Simulation summary

Q: What does DFT-r2SCAN give for B4 Ga3 O12 Tb1 (space group #155) (remark: 4f moments left out)?
A: The magnetization M is 0.00 Bohr magnetons per atom.

Task: estimate the the study of doping limits (r²SCAN+rVV10, against HSE06's band edges) result for chalcopyrite CuGaS2.
Answer: p-type dopability limit above the valence band edge -0.35 eV and n-type pinning energy below the CBM 0.776 eV

Q: What does DFT-r2SCAN give for Be2 Se1 Te1 (space group #122)?
A: The formation enthalpy is -0.67 eV/atom.

Q: What does DFT-r2SCAN give for the (110) face of Co5 Sc4 Ti1 (space group #123) (remark: on (110), next to Co and Sc)?
A: The r2SCAN dissociative adsorption energy of CH4 (adjacent fragments) is -1.25 eV.

Task: estimate the DFT-r2SCAN result for the (100) face of Si3 Ta2 V3 (space group #108).
Answer: surface formation energy 2.82 J/m2

Q: What does DFT-r2SCAN give for the (100) face of zircon-type CaCrO4?
A: The ΔE_ads(H2O) at a metal/metalloid cation site is -0.68 eV, the ΔE_ads(NH3) at a metal/metalloid cation site is -0.75 eV and the adsorption energy difference (H2O minus NH3) at a metal or metalloid cation site is 0.07 eV.

Q: What does r²SCANh give for Bi1 In1 O4 (space group #13)?
A: The V/N is 12.9 A^3/atom.

Task: estimate the DFT-r2SCAN result for the (101) face of N2 Rb1 V1 (space group #122).
Answer: ionisation energy 2.81 eV